Crystal  Space group  Case  Functional  Remark  Result
non-crystalline InGaZnO4  -  O atom (of a hydroxyl; neighbours Zn at 2.04 Å (which has 4 O), Zn at 2.09 Å (5 O), In at 2.15 Å (6 O); H at 0.987 Å; 0.99 Å from the defect) at interstitial H (charge +1; as a hydroxyl; nearest metals Zn at 2.4 Å, Zn at 2.5 Å, Zn at 2.6 Å, In at 2.7 Å and Zn at 2.9 Å)  LAK on r2SCAN geometries  such values missed their lab check; a learned potential made the glass; includes a lasting rearrangement of the glass  ¹⁷O NMR quadrupolar coupling parameter C_Q -5.41 MHz; quadrupolar asymmetry parameter ηQ 0.56
amorphous SiO2 with 4.1 OH per nm²  -  reaction O-[C4H12NSi]* + Ta(NMe2)5 → O-Ta(NMe2)4* + [C4H12NSi]NMe2 (Ta(NMe2)5 = pentakis(dimethylamido)tantalum) at a full inhibitor layer of bis(dimethylamino)dimethylsilane (bound by SiMe2(NMe2)2 + H* → SiC4H12N* + C2H7N; 2.1 per nm²), 1.45 nm² cell  ωB97M-V//r2SCAN+rVV10  not checked against measurements; a higher saddle may lie on the way; an unconfirmed saddle; one patch of a glass that a learned potential made; the slab has a lower form  apparent activation energy relative to the separated reactants 2.22 eV; activation energy Ea referenced to the adsorbed state 3.13 eV
formation of cyclo[C(CHCH)CHCHCHCH]* and H* from cyclo[C(CHCH2)CHCHCHCH]* on the Ni(111) facet  -  -  rev-vdW-DF2  not checked against measurements  ΔEr (each adsorbed species calculated separately) -0.01 eV
TaN  P-6m2  B_i migration, B on the N site with that atom kicked out in the ground state, along the fastest diffusion direction, in the (001) plane  r2SCAN + harmonic transition-state theory  not checked against measurements; the path seems to pass a lower site, so the real barrier is higher; most of the impurity would be trapped at vacancies, so a measured diffusivity would be lower; reaching this path from the most stable site may cost more  common logarithm of the diffusion constant in m² s⁻¹ at 100 °C -15.0; common logarithm of the diffusion constant in m² s⁻¹ at 400 °C -11.3; common logarithm of the diffusion constant in m² s⁻¹ at 800 °C -9.7; activation energy for diffusion from the Arrhenius slope at 400 °C 0.60 eV; base-10 logarithm of the Arrhenius prefactor for diffusion in m²/s at 400 °C -6.8
clean Si(100)-p(2×2) with buckled dimers  -  one impact of a neutral 5 eV H atom, normal incidence, impact parameters 1.79 Å to top-layer Si and 0.84 Å to Si at depth 1.4 Å, slab at 0 K, depth measured from the topmost host atom, positive inward  r2SCAN molecular dynamics  the total energy wasn't well conserved; one trajectory, not a mean  potential energy change at 11.8 fs -0.40 eV; potential energy change at 13.8 fs -1.09 eV; potential energy change at 29.5 fs 4.50 eV; potential energy change at 31.3 fs 0.06 eV; potential energy change at 54 fs 0.43 eV; potential energy change at 78 fs 1.06 eV
amorphous MoO3 with 4.1 OH per nm² (a model of molybdenum's native oxide)  -  reaction O-H* + HfCl4 → O-HfCl3* + HCl at a full inhibitor layer of aniline (bound by aniline + OH* → C6H6N* + H2O; 2.7 per nm²), less one molecule per cell,, 1.46 nm² cell  r2SCAN+rVV10  not checked against measurements; from a constrained structure, not a true saddle; one patch of a glass that a learned potential made  apparent activation energy relative to the separated reactants -0.82 eV; activation energy Ea referenced to the adsorbed state 0.55 eV; transition-state destabilization by the inhibitor (positive if raised), inhibited minus uninhibited surface at their respective best sites -0.14 eV
surface-hydroxylated m-HfO2(-111) (2.3 OH_t and 2.3 OH_br per nm²)  -  N atom (in C9H24HfN3; bonded to 2 C and Hf, and to Hf of the surface; one of 2 alike) of the adsorbed product of the step O-H* + Hf(NEtMe)4 → O-Hf(NEtMe)3* + HNEtMe, coverage = 0.76/nm2  r2SCAN ΔSCF on r2SCAN+rVV10 geometries  not checked against measurements; the product may have lower forms  N 1s binding energy shift vs. N bound to 2 C and Hf in gaseous TEMAH 0.22 eV; initial-state term ΔE_init of the N 1s binding-energy shift from N with 2 C and one Hf as nearest neighbours in Hf(NEtMe)4 vapour 1.23 eV; screening part of the N 1s CLS (ref. N bonded to 2 C and Hf in TEMAH gas) -1.01 eV
amorphous Al2O3 surface with an OH density of 7.2 nm⁻²  -  reaction O-H* + Mo(NMe2)4 → O-Mo(NMe2)3* + HNMe2 (Mo(NMe2)4 = tetrakis(dimethylamido)molybdenum) at a full inhibitor layer of bis(dimethylamino)dimethylsilane (bound by SiMe2(NMe2)2 + H* → SiC4H12N* + C2H7N; 1.8 per nm²), less one molecule per cell,, 1.11 nm² surface unit cell, gas-phase pressure of 10 Pa  transition-state theory on HSE06-D3(BJ)//r2SCAN+rVV10  not checked against measurements; an unconfirmed saddle; one patch of a glass that a learned potential made; the slab has a lower form; with estimated vibrations  decadic logarithm of the reverse reaction rate constant, k in s⁻¹, at 250 °C 7.4; log10 of the reaction probability at 250 °C -2.8
benzotriazole adsorbed on 4H-SiC(0001), with one OH on each top Si atom  -  molecular adsorption, coverage 1.02 nm⁻²  rev-vdW-DF2//r2SCAN+rVV10  not checked against measurements; an idealized termination  binding energy to the surface (negative if bound) -0.64 eV
rhombohedral LaAlO3  R-3c  H migration by the interstitial mechanism, path: the lowest for long-range travel, charge +1  r2SCAN  rough, as the host's stress is far from linear; a rival form or path lies close; an unconfirmed saddle; not checked against measurements  Em(ΔV/V0 = -1.5%, hydrostatic strain) 0.233 eV; Em(ΔV/V0 = +1.5%, hydrostatic strain) 0.206 eV; activation energy for migration under +2% biaxial strain in the (001) plane 0.201 eV
H⁻ formation from gaseous GeH2(OH) by electron-induced ion-pair dissociation, leaving GeH(OH)⁺  -  -  B2GP-PLYP-D3(BJ)//ωB97X-D3(BJ)  not checked against measurements  0 K thermochemical threshold energy 10.21 eV
nitrided SiO2/Si(001)  -  Si atom (bonded to 3 O at 1.62 to 1.65 Å and 1 N at 1.74 Å; 4.4 Å into the amorphous SiO2 from the interface) in a stack  PBEsol ΔSCF on HSE06 geometries  atoms' shifts narrowly missed their lab check; one small model of the interface; the frozen core made Si's shifts 12% too large in test molecules; includes this model's interface dipole  ΔBE(Si 2p) vs. the mean in the Si interior 3.80 eV; initial-state (IS) term of the Si 2p core-level shift (CLS) with the mean line inside the Si taken as zero 1.71 eV; final-state (relaxation) component of the Si 2p chemical shift referenced to the mean peak position inside the silicon 2.09 eV
clean Ru(0001) surface  -  reaction Hf(NMe2)4 → C8H23HfN4* + H* (by C-H scission; Hf(NMe2)4 = tetrakis(dimethylamido)hafnium) at a full inhibitor layer of benzotriazole (bound by benzotriazole → C6H5N3*; 1.9 per nm²), less one molecule per cell,, 1.57 nm² surface unit cell  r2SCAN+rVV10  not checked against measurements  apparent activation energy relative to the separated reactants -2.22 eV; activation energy Ea referenced to the adsorbed state 0.39 eV; transition-state destabilization by the inhibitor (positive if raised), inhibited minus uninhibited surface at their respective best sites 1.35 eV; reaction energy from the separated reactants to the adsorbed products -3.06 eV
iridium thermal ALD on the Ir(111) surface by alternating Ir(CH2CHCH2)3 and O3 pulses  -  doses: 10 Pa for 2 s then 100 Pa for 10 s, with 5 s purges  a mean-field microkinetic model on RPBE//rev-vdW-DF2 (worse than guessing on published processes)  this model missed its lab check; the precursor already loosens a ligand as it lands; the model has no sink for the precursor's carbon, so any that stays limits growth; saturation is unsure, as dense layers rebuild the surface; etching; that may be false, as this functional puts deposition too far uphill; etching may be this functional's error  net Ir GPC at 100 °C -1.6 atoms/nm²; net Ir GPC at 200 °C -5.8e+06 atoms/nm²; net Ir GPC at 300 °C -5.3e+06 atoms/nm²; net Ir GPC at 400 °C -4.9e+06 atoms/nm²
β-Si3N4(0001) with 6.0 NH2 and 6.0 NH per nm²  -  band of the symmetric N-H stretch of weakly hydrogen-bonded NH2 bonded to Si (4 modes per cell) at the reacting site before the step N-H* + SiMe3(NMe2) → N-SiMe2(NMe2)* + CH4, 1.5 nm² cell  r2SCAN+rVV10  such values missed their lab check in r2SCAN+rVV10  intensity-weighted mean harmonic frequency 3499 cm-1; harmonic band position after H → D exchange 2529 cm-1
dissociative electron attachment to gas-phase ScOBr yielding O⁻ and ScBr  -  -  CCSD(T)//ωB97X-D3(BJ)  not checked against measurements; some of this molecule's thresholds have a large triples correction; a ground state's spin is unsure  0 K thermochemical threshold energy 5.95 eV
rutile-structured TiO2 with Ti-site Sn substitution (3 in 8 f.u.)  -  single SQS, relaxed to zero stress  LDA  not checked against measurements  energy above the phase-separated mixture of 0.625 rutile TiO2 and 0.375 rutile SnO2 91.6 meV per formula unit
RuAl  Pm-3m  (3 -1 1) surface plane, unreconstructed, vicinal to Al-ended (100), lowest-energy edge termination in PBEsol at midway chemical potentials, whose least coordinated atom is Al with 6 neighbours, stoichiometric  RPBE on rescaled PBEsol geometries  not checked against measurements  work function Φ 3.99 eV
NbP  I41md  suspended (112)-oriented film, 0.44 nm in thickness,, asymmetric slab of 4 atomic layers, Nb-terminated top surface, T = 300 K, transport along [11-1]  RPBE on rescaled r2SCAN geometries  not checked against measurements; gapped, so only thermal carriers conduct and the value is very unsure  ballistic conductance normalised to width 0.260 G₀/nm; ballistic conductance per unit cross-sectional area 0.0458 ×10¹⁵ S/m²; ratio of ballistic conductance per cross-sectional area to that of the bulk 1.24; CRTA conductivity divided by the bulk value at identical τ 0.783
the reaction Si2Cl6* → 2 SiCl3* on Si-terminated TiSi(210) (axes b < c < a)  -  -  rev-vdW-DF2  not checked against measurements  ΔEr (each adsorbed species calculated separately) -2.28 eV